Calculated properties

compound	symmetry	case	functional	remark	result
MgO	Fm-3m	Ti on Mg's site next to a vacancy of Mg, charge +2, spin 1, about C2v symmetry, nucleus: Ti with 6 O at 1.88 to 2.10 Å, part of the defect, 4.58 Å from the atom with the most spin	DD-PBE0 on HSE06 geometries	HSE06, which gave the structure, may spread the hole too far	net spin within the atom's Voronoi cell -0.001 electrons
5-atom Bi cluster on the bare RuO2(110) surface	-	lowest heaped or upright form	GGA-PBEsol	the slab's magnetism may be an artefact	shortest Bi-Bi distance in the cluster 2.97 Å; minimum distance to surface O atoms 2.14 Å; Σq_Bader over the cluster atoms 2.24 e; sum of the Hirshfeld spin moments of the cluster atoms 0.0 μ_B; cluster–support adhesion energy, E_adh (gas-phase cluster fixed in the adsorbed geometry as reference, positive for binding) 5.66 eV
hydroxylated (101) face of α-cristobalite SiO2 with 4.9 OH nm⁻² present as single silanols	-	band of the symmetric C-H stretch of CH3 bonded to N (5 modes per cell) at the reacting site after the step Zr-O-H* + Hf(NMe2)4 → Zr-O-Hf(NMe2)3* + HNMe2 (earlier: ZrCl4 binds at O-H and loses Cl as HCl, then H2O replaces the grafted group's Cl with OH, releasing HCl (three times)), 1.6 nm² cell	rev-vdW-DF2	such values missed their lab check in r2SCAN+rVV10; the product may have lower forms	harmonic freq. (intensity-weighted avg.) 2858 1/cm
F/H-terminated AlN(10-10) surface, with one F atop every topmost Al and one H atop every topmost N	-	recoil ejection of H from the surface, kick along the outward normal to the H atom, which has 1 H-N bond to the surface and lies 0.64 Å below the highest atom, 0.93 nm² cell at 0 K, one trajectory after a recoil of 5.507 eV	r2SCAN molecular dynamics	-	kinetic energy of the hydrogen atom's motion normal to the surface at 1.79 fs into the trajectory 3.45 eV; kinetic energy of the hydrogen atom's motion normal to the surface at 4.32 fs into the trajectory 1.36 eV; kinetic energy of the hydrogen atom's motion normal to the surface at 8.34 fs into the trajectory 0.57 eV; kinetic energy of the hydrogen atom's motion normal to the surface at 14.13 fs into the trajectory 0.30 eV; kinetic energy of the hydrogen atom's motion normal to the surface at 21.44 fs into the trajectory 0.21 eV
bare Ir(111) slab	-	C atom (in C2H6N; bonded to 3 H and N; one of 4 alike) of the adsorbed product of the step Ti(NMe2)3* → Ti(NMe2)2* + NMe2* (earlier: Ti(NMe2)4 dissociates at its bond to NMe2), coverage 0.98 per nm²	r2SCAN ΔSCF on r2SCAN+rVV10 geometries	its lab check passed, but had no case like this; the product may have lower forms	EB(C 1s) (EF = 0, calibrated to one experimental line) 284.84 eV
polar orthorhombic hafnium oxide	No. 29	Si substituting for Hf next to Zr substituting for Hf, charge +1, spin 1/2, about C1 symmetry, nucleus: O with 1 Si at 1.78 Å, 1 Hf at 2.48 Å and 1 Zr at 2.71 Å, with the most spin	HSE06	the electron may be partly the host's own	smallest-magnitude principal value of the ¹⁷O hyperfine tensor 60.1 MHz; principal component of A(¹⁷O) with the second-largest magnitude 60.5 MHz; ¹⁷O principal hyperfine coupling constant (largest in magnitude) -275 MHz; core-polarization contribution to the ¹⁷O isotropic hyperfine coupling constant 95.9 MHz
gaseous GaMe(OH2)	-	name: aqua(methyl)gallium	binary-encounter-Bethe (BEB) theory on G0W0 levels//ωB97X-D3(BJ)	not checked against measurements	electron energy at the peak of the ionisation cross section 72 eV
F-terminated Si(100)-(2×1) (one F per dimer atom)	-	O atom (bonded to 2 Si of the surface; one of 2 alike) of reacted RuO4 (split into O2Ru (on Si) and 2 × O (on Si)), coverage 0.85 per nm²	r2SCAN ΔSCF on r2SCAN+rVV10 geometries	not checked against measurements; other products may be lower	ΔBE(O 1s) vs. O bonded to Ru in RuO4(g) -1.52 eV; initial-state term of ΔEB(O 1s) relative to O attached to Ru in RuO4 gas -0.53 eV; final-state component ΔE_final of the O 1s shift from O bonded to Ru in RuO4 gas -0.99 eV
bare Pt(111) slab	-	C atom (in C4O4W; bonded to O and W; one of 4 alike) of the adsorbed product of the step W(CO)5* → W(CO)4* + CO* (earlier: W(CO)6 dissociates at its bond to CO), coverage 0.94 per nm²	RPBE ΔSCF on r2SCAN+rVV10 geometries	its lab check passed, but had no case like this; the program warned about the relaxation's electronic state; the product may have lower forms	EB(C 1s) (EF = 0, calibrated to one experimental line) 285.18 eV
Ti3SiC2	P63/mmc	Re on Si's site	optB86b-vdW on r2SCAN geometries	not checked against measurements	defect formation energy of dissolved Re, chemical potentials fixed by bulk Re and bulk Si 1.83 eV
CH3CH2NCH2(ads) → CH2CH2NCH2(ads) + H(ads) on Al-terminated Ni2Al3(10-11)	-	-	optB88-vdW//rev-vdW-DF2	the same calculation in rev-vdW-DF2 missed its lab check	transition-state energy relative to the adsorbed reactant 1.71 eV; transition-state energy referenced to the vapor-phase reactant -0.94 eV
intermediate in the gas-phase ligand metathesis Ni(CH3)Cl + Al(CH3)3 → Ni(CH3)2 + Al(CH3)2Cl	-	triplet, with both the old and the new bonds	ωB97M-V//ωB97X-D3(BJ)	not checked against measurements	relative enthalpy ΔH at 298 K (isolated reactants taken as zero) -122.8 kJ/mol
Ru(0001), with a quarter layer of O in hcp hollows (2×2)	-	C atom (in C8H20N2Si; bonded to 3 H and C; C-C 1.53 Å; one of 5 alike) of reacted SiH2(NHtBu)2 (split into C8H20N2Si (on O and Ru) and 2 × H (on Ru)), coverage 0.57 per nm²	PBEsol ΔSCF on r2SCAN+rVV10 geometries	not checked against measurements; other products may be lower	core-level C 1s binding-energy shift (relative to C bonded to 3 H and C in gaseous SiH2(NHtBu)2, after adding the adsorbate-free surface's work function) -0.38 eV
Cl-covered GaN(0001) having three Cl atoms for each four uppermost Ga	-	etch step *GaCl + HCl(g) → *GaCl-Cl + H (on 1 N), where Cl is shared with Ga and Ga (HCl splitting its H-Cl bond), at a site where one Ga atom starts bonded to N at 1.94, N at 1.95, N at 1.97, Cl at 2.17 Å, 1.05 nm² cell	rev-vdW-DF2//r2SCAN+rVV10	not checked against measurements; a higher saddle may lie on the way; a lower path may exist; the polar slab has an unscreened field; the saddle covers only a later part of the step	activation energy from the adsorbed state 2.13 eV; transition-state energy relative to the separated reactants 1.95 eV; effective barrier, defined as the largest rise from any state to a later state 2.13 eV
a-In–Ga–Zn–O with cation ratio In:Ga:Zn = 1:3:2	-	O atom (bonded to 1 In, 1 Ga and 2 Zn; 3.88 Å from the defect) at interstitial H (charge -1; as a hydroxyl; nearest metals Zn at 2.3 Å, Zn at 2.4 Å, Ga at 2.6 Å, In at 2.6 Å and In at 3.0 Å)	r²SCAN	such values missed their lab check; a learned potential made the glass; metals trap two of the electrons, and in HSE06 such forms are almost never as stable as charge +1	¹⁷O quadrupole coupling C_Q (eQV_zz/h) 2.29 MHz; quadrupole asymmetry parameter η 0.62
4-atom Pt cluster on the bare TiC(100) surface	-	lowest form found, unreacted with the surface	GGA-PBEsol	the same calculation in r2SCAN+rVV10 missed its lab check; the program warned about an electronic state	E_bind per atom, free-atom reference (positive = stable) 5.71 eV